DFT results

melt-quenched amorphous Mg-doped HfO2 (22 cation % Mg)
functional: r2SCAN+rVV10
remark: a learned potential made the glass; this method failed its lab check; its conductivities tend to be low
Allen-Feldman thermal conductivity at 600 K: 1.01 W/(m K)

melt-quenched amorphous Si-Al-P-O (cation ratio Si:Al:P = 58:32:10)
functional: r2SCAN+rVV10
remark: a learned potential made the glass; this method failed its lab check; its conductivities tend to be low
Allen-Feldman thermal conductivity at 100 K: 0.452 W/(m K)
Allen-Feldman thermal conductivity at 150 K: 0.639 W/(m K)
Allen-Feldman thermal conductivity at 200 K: 0.771 W/(m K)
Allen-Feldman thermal conductivity at 250 K: 0.867 W/(m K)
Allen-Feldman thermal conductivity at 400 K: 1.04 W/(m K)
Allen-Feldman thermal conductivity at 500 K: 1.10 W/(m K)

melt-quenched amorphous germanium-silicon-arsenic-selenium (17 at.% Ge, 15 at.% Si, 8 at.% As and 60 at.% Se)
functional: r2SCAN+rVV10
remark: a learned potential made the glass; this method failed its lab check; its conductivities tend to be low
Allen-Feldman thermal conductivity at 600 K: 0.159 W/(m K)

amorphous Ge15Se50Te35
functional: r2SCAN+rVV10
remark: a learned potential made the glass; this method failed its lab check; its conductivities tend to be low
Allen-Feldman thermal conductivity at 100 K: 0.117 W/(m K)
Allen-Feldman thermal conductivity at 150 K: 0.121 W/(m K)
Allen-Feldman thermal conductivity at 200 K: 0.123 W/(m K)
Allen-Feldman thermal conductivity at 250 K: 0.124 W/(m K)
Allen-Feldman thermal conductivity at 400 K: 0.125 W/(m K)
Allen-Feldman thermal conductivity at 500 K: 0.126 W/(m K)

melt-quenched amorphous Al-Pb-Si-O (cation ratio Al:Pb:Si = 65:25:10)
functional: r2SCAN+rVV10
remark: a learned potential made the glass; this method failed its lab check; its conductivities tend to be low
Allen-Feldman thermal conductivity at 600 K: 0.928 W/(m K)

amorphous Sb29Ge9Te62
functional: r2SCAN+rVV10
remark: a learned potential made the glass; this method failed its lab check; its conductivities tend to be low
Allen-Feldman thermal conductivity at 600 K: 0.157 W/(m K)

melt-quenched amorphous Ti-La-O (cation ratio Ti:La = 61:39)
functional: r2SCAN+rVV10
remark: a learned potential made the glass; this method failed its lab check; its conductivities tend to be low
Allen-Feldman thermal conductivity at 100 K: 0.415 W/(m K)
Allen-Feldman thermal conductivity at 150 K: 0.584 W/(m K)
Allen-Feldman thermal conductivity at 200 K: 0.709 W/(m K)
Allen-Feldman thermal conductivity at 250 K: 0.798 W/(m K)
Allen-Feldman thermal conductivity at 400 K: 0.941 W/(m K)
Allen-Feldman thermal conductivity at 500 K: 0.986 W/(m K)

amorphous La49Ti23Zr16Hf12 oxide
functional: r2SCAN+rVV10
remark: a learned potential made the glass; this method failed its lab check; its conductivities tend to be low
Allen-Feldman thermal conductivity at 100 K: 0.413 W/(m K)
Allen-Feldman thermal conductivity at 150 K: 0.563 W/(m K)
Allen-Feldman thermal conductivity at 200 K: 0.671 W/(m K)
Allen-Feldman thermal conductivity at 250 K: 0.747 W/(m K)
Allen-Feldman thermal conductivity at 400 K: 0.864 W/(m K)
Allen-Feldman thermal conductivity at 500 K: 0.900 W/(m K)

melt-quenched amorphous Si-Y-B-O (cation ratio Si:Y:B = 56:31:13)
functional: r2SCAN+rVV10
remark: a learned potential made the glass; this method failed its lab check; its conductivities tend to be low
Allen-Feldman thermal conductivity at 100 K: 0.407 W/(m K)
Allen-Feldman thermal conductivity at 150 K: 0.542 W/(m K)
Allen-Feldman thermal conductivity at 200 K: 0.632 W/(m K)
Allen-Feldman thermal conductivity at 250 K: 0.695 W/(m K)
Allen-Feldman thermal conductivity at 400 K: 0.807 W/(m K)
Allen-Feldman thermal conductivity at 500 K: 0.847 W/(m K)

melt-quenched amorphous silicon-oxygen (93 at.% Si and 7 at.% O, 2.329 g/cm3)
functional: r2SCAN+rVV10
remark: a learned potential made the glass; this method failed its lab check; its conductivities tend to be low
Allen-Feldman thermal conductivity at 100 K: 0.450 W/(m K)
Allen-Feldman thermal conductivity at 150 K: 0.591 W/(m K)
Allen-Feldman thermal conductivity at 200 K: 0.671 W/(m K)
Allen-Feldman thermal conductivity at 250 K: 0.718 W/(m K)
Allen-Feldman thermal conductivity at 400 K: 0.780 W/(m K)
Allen-Feldman thermal conductivity at 500 K: 0.796 W/(m K)

melt-quenched amorphous SiN0.111 (2.528 g/cm3)
functional: r2SCAN+rVV10
remark: a learned potential made the glass; this method failed its lab check; its conductivities tend to be low
Allen-Feldman thermal conductivity at 100 K: 0.436 W/(m K)
Allen-Feldman thermal conductivity at 150 K: 0.585 W/(m K)
Allen-Feldman thermal conductivity at 200 K: 0.673 W/(m K)
Allen-Feldman thermal conductivity at 250 K: 0.726 W/(m K)
Allen-Feldman thermal conductivity at 400 K: 0.797 W/(m K)
Allen-Feldman thermal conductivity at 500 K: 0.815 W/(m K)

melt-quenched amorphous Si-Hf-Pb-O (cation ratio Si:Hf:Pb = 57:29:14)
functional: r2SCAN+rVV10
remark: a learned potential made the glass; this method failed its lab check; its conductivities tend to be low
Allen-Feldman thermal conductivity at 100 K: 0.288 W/(m K)
Allen-Feldman thermal conductivity at 150 K: 0.380 W/(m K)
Allen-Feldman thermal conductivity at 200 K: 0.445 W/(m K)
Allen-Feldman thermal conductivity at 250 K: 0.492 W/(m K)
Allen-Feldman thermal conductivity at 400 K: 0.579 W/(m K)
Allen-Feldman thermal conductivity at 500 K: 0.611 W/(m K)

amorphous Hf83Si17 oxide
functional: r2SCAN+rVV10
remark: a learned potential made the glass; this method failed its lab check; its conductivities tend to be low
Allen-Feldman thermal conductivity at 600 K: 0.919 W/(m K)

melt-quenched amorphous Al2TiO5
functional: r2SCAN+rVV10
remark: a learned potential made the glass; this method failed its lab check; its conductivities tend to be low
Allen-Feldman thermal conductivity at 600 K: 1.70 W/(m K)

melt-quenched amorphous La-Ti-O (cation ratio La:Ti = 54:46)
functional: r2SCAN+rVV10
remark: a learned potential made the glass; this method failed its lab check; its conductivities tend to be low
Allen-Feldman thermal conductivity at 600 K: 0.917 W/(m K)

melt-quenched amorphous Hf-Al-Zr-O (cation ratio Hf:Al:Zr = 39:32:29)
functional: r2SCAN+rVV10
remark: a learned potential made the glass; this method failed its lab check; its conductivities tend to be low
Allen-Feldman thermal conductivity at 100 K: 0.406 W/(m K)
Allen-Feldman thermal conductivity at 150 K: 0.593 W/(m K)
Allen-Feldman thermal conductivity at 200 K: 0.739 W/(m K)
Allen-Feldman thermal conductivity at 250 K: 0.847 W/(m K)
Allen-Feldman thermal conductivity at 400 K: 1.03 W/(m K)
Allen-Feldman thermal conductivity at 500 K: 1.08 W/(m K)

melt-quenched amorphous germanium-selenium-sulfur (48 at.% Ge, 15 at.% Se and 37 at.% S)
functional: r2SCAN+rVV10
remark: a learned potential made the glass; this method failed its lab check; its conductivities tend to be low
Allen-Feldman thermal conductivity at 600 K: 0.237 W/(m K)

melt-quenched amorphous Si0.217C0.783:H (8 at.% H, 2.715 g/cm3)
functional: r2SCAN+rVV10
remark: a learned potential made the glass; this method failed its lab check; its conductivities tend to be low
Allen-Feldman thermal conductivity at 600 K: 1.60 W/(m K)

melt-quenched amorphous IGTO (Sn:Ga:In = 37:35:28)
functional: r2SCAN+rVV10
remark: a learned potential made the glass; this method failed its lab check; its conductivities tend to be low
Allen-Feldman thermal conductivity at 100 K: 0.438 W/(m K)
Allen-Feldman thermal conductivity at 150 K: 0.581 W/(m K)
Allen-Feldman thermal conductivity at 200 K: 0.681 W/(m K)
Allen-Feldman thermal conductivity at 250 K: 0.751 W/(m K)
Allen-Feldman thermal conductivity at 400 K: 0.861 W/(m K)
Allen-Feldman thermal conductivity at 500 K: 0.894 W/(m K)

melt-quenched amorphous Sn-Zn-W-O (cation ratio Sn:Zn:W = 65:22:13)
functional: r2SCAN+rVV10
remark: a learned potential made the glass; this method failed its lab check; its conductivities tend to be low
Allen-Feldman thermal conductivity at 600 K: 0.849 W/(m K)

amorphous Si50Al37Mg13 oxide
functional: r2SCAN+rVV10
remark: a learned potential made the glass; this method failed its lab check; its conductivities tend to be low
Allen-Feldman thermal conductivity at 100 K: 0.484 W/(m K)
Allen-Feldman thermal conductivity at 150 K: 0.698 W/(m K)
Allen-Feldman thermal conductivity at 200 K: 0.849 W/(m K)
Allen-Feldman thermal conductivity at 250 K: 0.957 W/(m K)
Allen-Feldman thermal conductivity at 400 K: 1.14 W/(m K)
Allen-Feldman thermal conductivity at 500 K: 1.21 W/(m K)

melt-quenched amorphous germanium-selenium (6 at.% Ge and 94 at.% Se)
functional: r2SCAN+rVV10
remark: a learned potential made the glass; this method failed its lab check; its conductivities tend to be low
Allen-Feldman thermal conductivity at 600 K: 0.128 W/(m K)

amorphous Si67C33 at 2.599 g/cm³
functional: r2SCAN+rVV10
remark: a learned potential made the glass; this method failed its lab check; its conductivities tend to be low
Allen-Feldman thermal conductivity at 600 K: 1.02 W/(m K)

melt-quenched amorphous Si-P-Y-O (cation ratio Si:P:Y = 62:30:8)
functional: r2SCAN+rVV10
remark: a learned potential made the glass; this method failed its lab check; its conductivities tend to be low
Allen-Feldman thermal conductivity at 100 K: 0.397 W/(m K)
Allen-Feldman thermal conductivity at 150 K: 0.533 W/(m K)
Allen-Feldman thermal conductivity at 200 K: 0.627 W/(m K)
Allen-Feldman thermal conductivity at 250 K: 0.696 W/(m K)
Allen-Feldman thermal conductivity at 400 K: 0.823 W/(m K)
Allen-Feldman thermal conductivity at 500 K: 0.872 W/(m K)